Ti7C3N4 (R-3m), B substituting for N (site 2 of 2), 25% B | DFT-PBEsol | density of states N(E) averaged over approximately EF ± 0.4 eV 0.339 states/eV per atom
La6Ga2NO (Fm-3m), neutral Ga vacancy, 30-atom cell | DFT-HSE06 | density of states N(E) averaged over approximately EF ± 0.4 eV 0.581 states/eV per atom